Relaxed structures from a DFT study of interstitial Ni at the As core of the Frank partial of vacancy type in GaAs (F-43m)

They can include metastable forms and reference structures, such as a clean host or a free molecule. Learned potentials proposed many of the starting structures, and made any amorphous part.

The defect in the dipole's cell (As308Ga308Ni, charge +2), relaxed in r2SCAN:
617
Lattice="21.3215 -21.2769 -1.8854 20.0624 21.2769 1.9412 0 0 16.0337" pbc="T T T"
Ga 10.27 -3.627 -0.063
Ga 26.277 -11.034 0.035
As 26.287 -8.58 0.033
As 19.374 -8.492 0.048
Ga 21.696 -7.749 0.044
Ga 28.536 -7.62 0.017
As 33.066 -7.455 0.035
Ga 7.864 -6.643 0.034
As 21.705 -5.303 0.04
As 28.514 -5.212 0.024
Ga 24.007 -4.541 0.034
Ga 17.185 -4.319 0.046
As 7.909 -4.17 0.018
Ga 30.555 -3.884 0.037
As 35.277 -3.734 0.049
Ga 3.345 -2.955 0.025
As 24.101 -2.107 0.029
Ga 29.546 -1.7 0.036
Ga 26.368 -1.226 0.018
As 3.489 -0.468 0.037
As 37.707 -0.354 0.047
As 19.102 -18.341 0.089
Ga 21.485 -17.575 0.094
As 21.575 -15.113 0.072
Ga 23.927 -14.331 0.065
Ga 16.941 -14.096 0.071
As 23.961 -11.87 0.05
As 16.996 -11.629 0.06
Ga 19.341 -10.943 0.057
Ga 12.43 -10.4 0.067
As 12.443 -7.941 0.073
Ga 14.803 -7.36 0.053
Ga 35.271 -6.258 0.054
As 14.829 -4.913 0.052
Ga 37.635 -2.849 0.054
As 17.234 -1.896 0.066
Ga 19.556 -1.165 0.053
As 12.657 1.865 0.291
Ga 9.451 7.578 1.828
As 14.101 7.653 1.934
As 9.526 10.031 1.891
Ga 11.68 11.339 1.921
As 27.466 -11.782 2.049
Ga 29.684 -10.634 2.037
As 22.836 -8.582 2.046
As 29.761 -8.172 2.041
Ga 25.145 -7.764 2.038
As 8.962 -7.558 2.045
Ga 11.313 -6.955 2.046
Ga 31.892 -6.788 2.046
As 25.149 -5.314 2.035
As 18.289 -5.178 2.048
As 11.316 -4.461 2.042
Ga 20.605 -4.45 2.045
Ga 27.41 -4.389 2.025
As 31.889 -4.28 2.041
Ga 13.694 -3.974 2.021
As 4.498 -3.832 2.026
Ga 6.886 -3.174 2.023
Ga 34.054 -2.935 2.048
As 20.686 -2.012 2.043
As 27.728 -1.959 2.027
As 13.626 -1.52 1.969
Ga 22.997 -1.246 2.037
Ga 16.053 -1.057 2.048
As 7.165 -0.652 2.007
As 34.065 -0.308 2.039
Ga 4.799 0.319 2.014
Ga 38.945 0.457 2.049
Ga 31.875 0.993 2.027
As 22.997 1.181 2.038
Ga 25.307 1.956 2.029
Ga 18.489 2.111 2.046
As 4.943 2.822 2.017
As 32.157 3.476 2.019
Ga 7.324 3.633 2.035
Ga 34.541 4.032 2.02
As 25.309 4.362 2.023
Ga 27.654 4.93 2.019
Ga 20.855 5.314 2.031
As 7.339 6.199 1.954
As 34.65 6.519 2.008
As 27.729 7.364 2.003
As 20.856 7.751 1.996
Ga 30.107 7.866 2.004
Ga 23.172 8.487 1.997
Ga 16.35 8.596 1.97
As 30.126 10.325 1.993
As 23.192 10.93 1.982
As 16.308 11.033 1.954
Ga 25.532 11.607 1.986
Ga 18.617 11.874 1.966
As 25.562 14.055 1.973
As 18.635 14.327 1.955
Ga 20.976 15.108 1.964
As 21.039 17.568 1.956
As 22.671 -18.404 2.105
Ga 17.933 -17.488 2.091
As 25.108 -15.142 2.074
As 18.057 -15.008 2.075
Ga 20.415 -14.273 2.076
Ga 27.441 -14.277 2.052
As 20.473 -11.81 2.061
As 13.545 -11.332 2.06
Ga 22.806 -11.04 2.054
Ga 15.894 -10.71 2.061
As 15.918 -8.255 2.053
Ga 18.266 -7.617 2.051
As 16.199 1.336 2.053
As 18.564 4.538 2.053
Ga 14.023 5.265 2.139
As 11.593 4.738 2.543
As 10.852 6.865 3.686
Ga 12.895 8.284 3.908
As 12.889 10.713 3.929
As 15.146 14.254 3.945
As 17.499 17.602 3.947
As 19.964 20.879 3.946
Ga 12.437 -10.39 4.048
As 26.277 -8.578 4.046
As 12.444 -7.931 4.027
Ga 28.51 -7.586 4.032
As 33.074 -7.474 4.047
Ga 14.801 -7.34 4.043
As 21.709 -5.307 4.045
As 28.499 -5.188 4.036
As 14.817 -4.885 4.029
Ga 24.012 -4.543 4.041
Ga 17.179 -4.318 4.048
Ga 30.554 -3.882 4.041
As 35.278 -3.737 4.05
Ga 3.347 -2.958 4.024
As 24.105 -2.11 4.042
As 17.234 -1.895 4.024
Ga 29.546 -1.698 4.018
Ga 19.555 -1.16 4.031
Ga 26.372 -1.23 4.04
As 3.496 -0.473 3.996
Ga 1.154 0.399 3.994
As 30.537 0.498 4.035
Ga 35.356 0.515 4.034
As 26.405 1.15 4.041
Ga 21.864 2.025 4.035
Ga 15.097 2.167 4.036
As 35.615 3.047 4.029
Ga 3.732 3.66 4.007
As 28.74 4.119 4.04
As 21.927 4.458 4.043
Ga 31.127 4.48 4.035
Ga 24.236 5.198 4.044
As 31.212 6.939 4.013
Ga 33.575 7.482 4.013
As 24.279 7.627 4.002
As 17.454 7.805 3.997
Ga 26.62 8.281 3.986
Ga 19.755 8.604 4.001
As 26.647 10.715 3.983
As 19.755 11.048 3.977
Ga 29.021 11.255 3.994
Ga 15.131 11.781 3.955
Ga 22.083 11.805 3.982
As 22.119 14.26 3.97
Ga 24.472 14.97 3.978
Ga 17.465 15.135 3.957
Ga 19.867 18.403 3.955
As 19.102 -18.341 4.1
Ga 21.485 -17.579 4.109
As 21.573 -15.116 4.084
Ga 23.924 -14.335 4.079
Ga 16.939 -14.103 4.076
As 23.953 -11.873 4.062
As 16.996 -11.636 4.062
Ga 26.264 -11.035 4.051
Ga 19.341 -10.946 4.063
As 19.375 -8.496 4.054
Ga 21.698 -7.752 4.05
Ga 7.848 -6.65 4.05
Ga 35.273 -6.262 4.061
As 7.879 -4.177 4.053
Ga 10.243 -3.671 4.148
Ga 37.635 -2.848 4.062
As 37.706 -0.353 4.052
Ga 8.227 0.094 4.135
As 19.554 1.272 4.064
As 8.49 2.613 4.064
As 15.205 4.546 4.107
Ga 17.473 5.382 4.051
Ga 12.68 -0.824 4.155
Ga 10.908 3.144 4.237
As 12.774 1.556 4.399
As 10.32 -1.258 4.775
Ga 28.619 1.829 4.795
Ga 9.564 7.298 5.84
As 7.339 6.154 5.918
As 9.608 9.85 5.851
Ga 11.686 11.308 5.936
As 27.481 -11.801 6.042
Ga 29.712 -10.675 5.966
As 15.914 -8.267 6.041
As 29.772 -8.198 6.006
Ga 25.142 -7.759 6.048
Ga 31.889 -6.786 6.042
As 25.15 -5.31 6.045
As 18.285 -5.188 6.047
Ga 20.601 -4.457 6.046
Ga 27.409 -4.381 6.042
As 31.888 -4.274 6.045
As 4.458 -3.851 6.037
As 20.659 -2.021 6.042
As 27.749 -1.954 6.039
Ga 22.975 -1.257 6.041
As 34.125 -0.338 6.047
Ga 4.651 0.339 6.029
Ga 31.934 0.871 6.037
As 22.944 1.17 6.037
Ga 25.227 1.914 6.031
As 4.938 2.822 6.012
As 32.154 3.411 6.027
Ga 7.344 3.622 6.047
Ga 34.526 4.022 6.031
As 25.351 4.343 6.028
Ga 27.681 5.063 6.023
Ga 20.826 5.303 6.048
As 34.647 6.511 6.02
As 27.714 7.461 6.01
As 14.009 7.593 5.957
As 20.864 7.743 6.003
Ga 30.11 7.885 6.011
Ga 23.179 8.485 6.004
Ga 16.278 8.557 5.991
As 30.133 10.339 6
As 23.189 10.925 5.989
As 16.289 11.006 5.968
Ga 25.533 11.582 5.993
Ga 18.603 11.86 5.978
As 25.554 14.035 5.985
As 18.628 14.317 5.964
Ga 20.971 15.103 5.971
As 21.038 17.564 5.96
As 22.684 -18.403 6.118
Ga 17.929 -17.487 6.099
As 25.127 -15.143 6.081
As 18.054 -15.007 6.084
Ga 20.41 -14.272 6.083
Ga 27.478 -14.303 6.063
As 20.47 -11.809 6.069
As 13.534 -11.313 6.066
Ga 22.802 -11.038 6.064
Ga 15.891 -10.718 6.059
As 22.834 -8.581 6.055
As 8.965 -7.581 6.052
Ga 18.261 -7.625 6.055
Ga 11.349 -7.106 6.062
As 11.4 -4.679 6.058
Ga 13.748 -4.077 6.087
Ga 6.822 -3.18 6.056
Ga 34.069 -2.951 6.054
As 13.874 -1.643 6.109
Ga 16.212 -1.055 6.062
As 6.91 -0.642 6.074
Ga 38.953 0.455 6.057
As 16.111 1.355 6.114
Ga 18.453 2.121 6.083
As 18.518 4.546 6.082
Ga 14.01 5.18 6.11
As 12.008 3.739 6.374
Ni 13.209 1.785 6.675
As 10.348 -1.221 7.299
Ga 28.619 1.83 7.267
As 10.736 6.792 7.89
As 12.872 10.666 7.95
Ga 26.275 -11.033 8.047
As 26.285 -8.579 8.047
Ga 28.533 -7.618 8.024
As 28.511 -5.21 8.035
Ga 24.009 -4.543 8.048
As 7.9 -4.181 8.039
Ga 30.554 -3.885 8.05
Ga 10.263 -3.65 7.962
Ga 3.344 -2.957 8.043
As 24.106 -2.109 8.041
Ga 29.546 -1.7 8.05
Ga 26.371 -1.226 8.032
Ga 12.649 -0.621 8.007
Ga 8.316 0.181 7.959
Ga 1.149 0.401 8.033
As 30.534 0.498 8.035
As 26.405 1.154 8.024
As 35.614 3.044 8.036
Ga 3.756 3.66 8.016
As 28.74 4.123 8.01
As 21.934 4.453 8.042
Ga 31.128 4.481 8.015
Ga 24.24 5.195 8.015
As 31.212 6.94 8.013
Ga 33.571 7.496 8.017
As 24.274 7.623 8.014
As 17.458 7.805 7.993
Ga 12.825 8.208 7.967
Ga 26.615 8.272 8.032
Ga 19.758 8.599 7.998
As 26.637 10.705 8.009
As 19.753 11.042 7.984
Ga 29.009 11.24 8.004
Ga 15.111 11.765 7.967
Ga 22.079 11.798 7.991
As 15.139 14.247 7.956
As 22.108 14.251 7.979
Ga 24.457 14.956 7.983
Ga 17.462 15.132 7.965
As 17.5 17.602 7.955
Ga 19.873 18.405 7.963
As 19.989 20.882 7.954
As 19.1 -18.339 8.106
Ga 21.483 -17.574 8.111
As 21.573 -15.112 8.087
Ga 23.925 -14.33 8.079
Ga 16.94 -14.097 8.085
As 23.959 -11.869 8.065
As 16.995 -11.63 8.07
Ga 19.339 -10.946 8.071
Ga 12.428 -10.411 8.084
As 19.374 -8.496 8.06
As 12.443 -7.955 8.09
Ga 21.695 -7.752 8.058
As 33.067 -7.457 8.054
Ga 14.815 -7.417 8.061
Ga 7.858 -6.653 8.052
Ga 35.271 -6.258 8.072
As 21.707 -5.306 8.051
As 14.856 -4.989 8.06
Ga 17.198 -4.344 8.061
As 35.277 -3.735 8.068
Ga 37.635 -2.849 8.072
As 17.261 -1.922 8.074
Ga 19.576 -1.179 8.067
As 3.486 -0.471 8.055
As 37.707 -0.354 8.064
Ga 35.356 0.514 8.059
As 19.597 1.253 8.05
Ga 21.894 2.02 8.053
As 8.56 2.805 8.071
Ga 17.426 5.384 8.098
Ga 15.017 2.187 8.209
As 15.132 4.575 8.173
Ga 10.687 4.26 8.399
As 12.385 1.722 8.879
Ga 9.47 7.556 9.819
As 9.534 10.015 9.899
Ga 11.682 11.336 9.942
Ga 29.676 -10.624 10.032
As 29.757 -8.164 10.047
Ga 27.409 -4.39 10.039
Ga 13.723 -4.122 10.038
As 4.495 -3.837 10.044
Ga 6.881 -3.18 10.043
As 27.728 -1.96 10.042
As 13.697 -1.713 9.987
Ga 16.083 -1.099 10.048
As 7.153 -0.662 10.029
Ga 4.795 0.316 10.033
Ga 31.873 0.993 10.044
Ga 25.32 1.954 10.043
As 4.961 2.818 10.04
As 32.156 3.476 10.035
Ga 34.54 4.032 10.037
As 25.312 4.36 10.037
Ga 27.656 4.928 10.034
Ga 20.849 5.311 10.046
As 7.352 6.185 9.969
As 34.649 6.519 10.023
As 27.728 7.361 10.019
As 14.091 7.671 9.97
As 20.852 7.748 10.014
Ga 30.106 7.861 10.02
Ga 23.169 8.484 10.015
Ga 16.346 8.597 9.995
As 30.123 10.318 10.01
As 23.188 10.925 9.999
As 16.307 11.034 9.976
Ga 25.528 11.602 10.003
Ga 18.616 11.873 9.985
As 25.556 14.049 9.99
As 18.634 14.326 9.973
Ga 20.975 15.107 9.982
As 21.037 17.566 9.974
As 22.671 -18.404 10.12
Ga 17.931 -17.485 10.108
As 25.106 -15.142 10.086
As 18.055 -15.005 10.092
Ga 20.414 -14.271 10.092
Ga 27.439 -14.278 10.057
As 20.471 -11.808 10.078
As 27.463 -11.782 10.059
As 13.545 -11.339 10.078
Ga 22.805 -11.038 10.07
Ga 15.898 -10.727 10.081
As 22.834 -8.581 10.063
As 15.926 -8.28 10.074
Ga 25.143 -7.763 10.053
As 8.956 -7.57 10.063
Ga 18.27 -7.63 10.069
Ga 11.307 -6.978 10.064
Ga 31.889 -6.783 10.06
As 25.148 -5.313 10.052
As 18.302 -5.193 10.065
As 11.319 -4.49 10.06
Ga 20.615 -4.459 10.061
As 31.887 -4.275 10.056
Ga 34.053 -2.932 10.064
As 20.704 -2.022 10.057
Ga 23.011 -1.251 10.052
As 34.064 -0.306 10.056
Ga 38.944 0.458 10.066
As 23.015 1.176 10.05
As 16.248 1.302 10.065
Ga 18.53 2.104 10.05
Ga 7.358 3.615 10.058
As 18.554 4.531 10.068
Ga 13.985 5.29 10.207
As 11.574 4.77 10.749
As 12.808 1.496 11.388
As 10.824 6.924 11.743
As 12.447 -7.94 12.046
Ga 28.51 -7.586 12.045
Ga 3.344 -2.96 12.041
As 17.26 -1.911 12.033
Ga 29.544 -1.698 12.034
Ga 19.575 -1.17 12.044
Ga 12.697 -0.832 12.047
As 3.492 -0.475 12.013
Ga 1.152 0.4 12.01
Ga 21.886 2.023 12.043
Ga 15.107 2.122 12.022
As 35.614 3.048 12.046
Ga 3.734 3.659 12.018
As 31.211 6.936 12.03
Ga 33.573 7.478 12.031
As 24.28 7.625 12.018
As 17.447 7.79 12.015
Ga 12.892 8.293 11.953
Ga 26.619 8.277 12.002
Ga 19.749 8.597 12.02
As 12.889 10.719 11.958
As 26.643 10.711 12
As 19.75 11.041 11.995
Ga 29.017 11.246 12.011
Ga 15.132 11.781 11.978
Ga 22.079 11.801 12
As 15.145 14.254 11.965
As 22.116 14.256 11.988
Ga 24.469 14.966 11.996
Ga 17.464 15.133 11.975
As 17.498 17.601 11.965
Ga 19.865 18.402 11.973
As 19.962 20.879 11.963
As 19.101 -18.34 12.116
Ga 21.484 -17.577 12.123
As 21.572 -15.115 12.099
Ga 23.923 -14.333 12.093
Ga 16.939 -14.103 12.097
As 23.952 -11.871 12.078
As 16.996 -11.636 12.089
Ga 26.263 -11.033 12.064
Ga 19.341 -10.947 12.084
Ga 12.436 -10.396 12.067
As 26.276 -8.577 12.061
As 19.376 -8.496 12.077
Ga 21.699 -7.753 12.07
As 33.069 -7.463 12.065
Ga 14.812 -7.379 12.073
Ga 7.855 -6.643 12.067
Ga 35.272 -6.258 12.078
As 21.711 -5.308 12.069
As 28.498 -5.188 12.052
As 14.841 -4.94 12.06
Ga 24.013 -4.544 12.061
Ga 17.193 -4.333 12.062
As 7.892 -4.167 12.07
Ga 30.551 -3.881 12.057
As 35.277 -3.734 12.067
Ga 37.634 -2.847 12.079
As 24.107 -2.111 12.064
Ga 26.374 -1.232 12.06
As 37.705 -0.352 12.069
Ga 8.224 0.093 12.148
As 30.535 0.499 12.054
Ga 35.355 0.517 12.051
As 26.403 1.148 12.062
As 19.587 1.262 12.066
As 8.551 2.594 12.095
As 28.739 4.117 12.058
As 15.199 4.506 12.127
As 21.934 4.456 12.052
Ga 31.126 4.478 12.052
Ga 24.24 5.196 12.057
Ga 17.466 5.364 12.074
Ga 10.26 -3.658 12.16
Ga 11.034 2.952 12.312
As 10.341 -1.227 12.77
Ga 28.617 1.828 12.817
Ga 9.508 7.368 13.839
As 7.323 6.16 13.929
As 9.582 9.897 13.864
Ga 29.7 -10.659 13.992
As 29.768 -8.186 14.027
As 13.881 -1.611 14.025
Ga 4.652 0.341 14.041
As 4.941 2.825 14.021
As 32.153 3.411 14.045
Ga 7.351 3.618 14.049
Ga 34.525 4.022 14.049
As 25.35 4.342 14.045
Ga 27.68 5.062 14.04
As 34.647 6.51 14.039
As 13.989 7.512 13.98
As 27.713 7.459 14.027
As 20.871 7.744 14.018
Ga 30.109 7.882 14.028
Ga 16.257 8.521 14.01
Ga 23.184 8.488 14.02
As 30.132 10.336 14.018
As 23.193 10.928 14.006
As 16.28 10.981 13.986
Ga 11.679 11.323 13.955
Ga 25.537 11.586 14.01
Ga 18.594 11.847 13.995
As 25.559 14.04 14.002
As 18.623 14.308 13.982
Ga 20.966 15.098 13.988
As 21.035 17.56 13.977
As 22.682 -18.403 14.13
Ga 17.93 -17.487 14.117
As 25.121 -15.142 14.097
As 18.055 -15.007 14.103
Ga 20.412 -14.272 14.101
Ga 27.468 -14.297 14.076
As 20.472 -11.809 14.089
As 27.476 -11.796 14.059
As 13.535 -11.312 14.086
Ga 22.804 -11.038 14.083
Ga 15.892 -10.715 14.09
As 22.836 -8.581 14.076
As 15.914 -8.263 14.084
Ga 25.144 -7.76 14.067
As 8.97 -7.575 14.068
Ga 18.261 -7.621 14.078
Ga 11.353 -7.097 14.075
Ga 31.886 -6.777 14.061
As 25.151 -5.31 14.066
As 18.284 -5.183 14.075
As 11.406 -4.666 14.07
Ga 20.6 -4.455 14.069
Ga 27.411 -4.384 14.063
As 31.886 -4.268 14.063
Ga 13.749 -4.048 14.065
As 4.461 -3.848 14.052
Ga 6.825 -3.175 14.072
Ga 34.068 -2.948 14.072
As 20.656 -2.019 14.069
As 27.748 -1.956 14.062
Ga 22.973 -1.256 14.063
Ga 16.225 -1.052 14.054
As 6.91 -0.639 14.09
As 34.125 -0.336 14.064
Ga 38.952 0.456 14.074
Ga 31.933 0.872 14.055
As 22.939 1.172 14.061
As 16.157 1.353 14.078
Ga 25.223 1.913 14.052
Ga 18.468 2.115 14.062
As 18.544 4.541 14.085
Ga 20.842 5.306 14.057
Ga 14.012 5.072 14.162
As 12.045 3.505 14.532
As 10.36 -1.201 15.291
Ga 28.616 1.831 15.289
Ga 12.679 -0.529 15.853
As 10.673 6.899 15.883
Ga 8.326 0.195 15.963
Ga 1.15 0.401 16.049
As 26.4 1.154 16.046
Ga 3.751 3.661 16.024
As 28.739 4.124 16.028
Ga 31.127 4.481 16.033
Ga 24.242 5.196 16.032
As 31.212 6.94 16.031
Ga 33.571 7.497 16.036
As 24.277 7.625 16.03
As 17.468 7.805 16.005
Ga 12.833 8.209 15.974
Ga 26.617 8.275 16.048
Ga 19.765 8.603 16.012
As 12.87 10.665 15.961
As 26.64 10.708 16.026
As 19.756 11.044 16
Ga 29.012 11.245 16.021
Ga 15.11 11.763 15.98
Ga 22.082 11.801 16.007
As 15.138 14.246 15.971
As 22.11 14.253 15.996
Ga 24.459 14.959 16
Ga 17.46 15.131 15.981
As 17.499 17.601 15.971
Ga 19.872 18.405 15.979
As 19.987 20.882 15.971
As 30.533 0.499 16.054
Ga 35.357 0.514 16.077
As 19.57 1.267 16.071
Ga 21.873 2.023 16.073
Ga 15.056 2.134 16.113
As 8.544 2.841 16.088
As 35.615 3.044 16.053
As 21.937 4.455 16.059
Ga 17.464 5.387 16.098
As 15.204 4.528 16.178
Ga 10.58 4.439 16.261
